First-principles data

When the (041) surface of LiMg2Ag2 (Cmcm) is calculated with r2SCAN, the electron work function is 3.3 eV.
When disulfur dinitride (S$_2$N$_2$) (P2$_1$/c, No. 14) is calculated with rev-vdW-DF2, the magnetic moment per atom is 0.0 Bohr magnetons per atom.
We ran HSE06 on wurtzite MgSe (P63mc) (temperature: 300) and found that its highest principal lattice thermal conductivity at 300 K from the Peierls–Boltzmann equation with the HSE06 hybrid functional is 26.36 W/(m K), its directionally averaged lattice thermal conductivity κ$_L$ of the isotopically pure crystal at 300 K from the HSE06 phonon BTE is 25.82 W/(m K), its fractional four-phonon scattering rate Γ$_4$/Γ$_{tot}$ of heat-carrying phonons at 300 K from the HSE06 Boltzmann transport equation (BTE) is 18.0 %, its phonon mean free path at 50% cumulative lattice thermal conductivity at 300 K (BTE, HSE06) is 85.3 nm, its phonon thermal conductivity along a at 300 K from the BTE with HSE06 force constants is 22.23 W/(m K) and its bb component of the lattice thermal conductivity tensor at 300 K (BTE with HSE06 force constants) is 22.23 W/(m K).
When Sr$_2$Rh$_5$B$_4$(133) surface (Fmmm, No. 69) is calculated with r2SCAN, the electron work function is 3.4 eV.
When thallium(I) selenide (Tl$_2$Se) (P31m, No. 157) is calculated with HSE06+D3, the theoretical direct band gap is 1.33 eV, the theoretical band gap with SOC is 0.87 eV, the density is 9.14 g/cm3 and the energy relative to the most stable decomposition products is -42 meV atom⁻¹. Measurements on Tl2Se (phase not stated) find a density of 9.05 g/cm³ (298 K).
When sodium erbium fluoride (NaErF$_4$) (I4$_1$/amd, No. 141) is calculated with r2SCAN, the high-frequency dielectric constant is 2.18, the lowest optical phonon frequency at Γ is 25 cm-1 and the highest Γ-point phonon frequency including LO–TO splitting is 483 cm-1.
When Li$_2$Ti$_{12}$O$_{25}$ (P1, No. 1) is calculated with HSE06, the density is 3.40 g/cm3 and the energy relative to the most stable decomposition products is 25 meV atom⁻¹.
We ran HSE06 on ordered Hg$_{0.5}$Cd$_{0.5}$Te (R3m, No. 160) and found that its formation energy is -0.4 eV/atom.
When Sc$_3$Zr$_5$N$_8$ (R-3m, No. 166) is calculated with Meep, on r2SCAN, the dense-line contrast of the mask is 99.8 % and the two-pitch best-focus delta of the mask is 11.0 nm.
When chalcopyrite MgSnAs$_2$ is calculated with r2SCAN, without spin-orbit coupling, averaged at 300 K, over all directions, the average hole effective mass is 0.51 m_e.
We ran r2SCAN with independent particles and HSEsol's gap, where absorption reaches 1 per μm on thorium oxytelluride (ThOTe) (P4/nmm, No. 129) (gap: own, wavelength: 589, thickness: 500) (remark: 0.74 eV above the gap) and found that its absorption onset (α = 1 μm⁻¹) is 1.38 eV.
When Ag$_2$(NO$_3$)Cl (Pnma, No. 62) is calculated with r2SCAN+rVV10, the formation energy is -0.4 eV/atom.
We ran derived from AMSET without the carriers' screening of phonons (r2SCAN's bands fitted to HSE06's, with spin-orbit coupling), and from the phonons' Boltzmann equation (r2SCAN) on Cd$_3$Te$_2$S (Cc, No. 9) (temperature: 300) and found that its dimensionless figure of merit at 600 K, optimised over electron concentration, with the phonon thermal conductivity scaled from 300 K is 0.136.
When Sr$_3$Ge$_2$N$_2$ (P2$_1$/m, No. 11) is calculated with Meep, on r2SCAN, the ER of the wire-grid polarizer (WGP) at 248 nm is 20.9 dB and the wire-grid transmittance T at λ = 248 nm is 44 %.
When ordered Sr$_{0.75}$Ca$_{0.25}$O (Cmmm, No. 65) is calculated with r2SCAN+rVV10, the formation energy is -3.1 eV/atom.
When enargite-type copper thiophosphate is calculated with r2SCAN, the piezoelectric d coefficient for hydrostatic loading is 0.1 pC/N, the lowest principal piezoelectric d coefficient (E ∥ polar axis) is -1.06 pC/N, the largest shear component of the piezoelectric tensor d$_{ij}$ is 2.5 pC/N and the k²_max (thickness-shear mode) is 0.4 %.